- Sr5Cu12SnSi6Se24 (C2), (11-1) surface: r²SCAN surface energy γ 0.3 J m⁻²
- spinel cadmium indium selenide: r2SCAN+rVV10 net spin moment 0.0 Bohr magnetons per atom
- calcium-ferrite-type CaGa₂O₄: r²SCAN computed bandgap 4.1 eV
- Al₂Ir₂Os₄ZrHf₂Si (P3̄m1): r²SCAN G 126 GPa, modulus of elasticity 323 GPa
- Ga₃Mg₆Li₂NaTe₁₂ (Pmn2₁): r2SCAN+rVV10 computed bandgap 2.2 eV
- AlMg₂Y₃Si₂O₁₂ (I4₁/acd): r²SCAN E_f -3.5 eV per atom
- Sc₃O (R3̄m): r²SCAN (remark: the magnetic order is undecided) maximum local moment m_max 0.44 Bohr magnetons, net magnetization 0.13 T, absolute spin polarisation at the Fermi level 13 %, energetic preference for ferromagnetism over the lowest-lying alternative ordering -1.1 meV per magnetic atom
- (101̄1) OsRe₃HfY surface (P6₃mc): r²SCAN surface energy γ 2.7 J m⁻²
- (0001) Pd₂V₄C₃ surface (P3̄m1): r²SCAN E_ads of CO (r2SCAN) -1.13 eV
- InCo₈Mg₃B₈ (P1̄): r²SCAN maximum local moment m_max 1.00 Bohr magnetons, net magnetization 0.00 T, absolute spin polarisation at the Fermi level 0.00 %, energetic preference for ferromagnetism over the lowest-lying alternative ordering -18 meV per magnetic atom
- PtMo₂W₆Ta₈C₈N₇ (P6̄m2): r²SCAN net spin moment 0.0 Bohr magnetons per atom
- CsBeNbSe4 (I-4): r²SCAN bulk elastic modulus 14 GPa
- Cu₆Ni₃₀Ta₆KTe₆ (Cmmm): r2SCAN+rVV10 net spin moment 0.0 Bohr magnetons per atom
- Si₂BC₂P (Cmc2₁): a fit to the RPA's screening (on r2SCAN's bands) inverse screening length 1.43 Å⁻¹
- SnCuLiS₃ (Cc): r²SCAN ρ 3.77 g cm⁻³, energy above the lowest-energy combination of other phases 17 meV per atom, atomisation energy per atom 3.66 eV per atom
- Ag₂KSbS₄ (I4̄2m): r²SCAN ion-clamped dielectric constant (r²SCAN) 5.89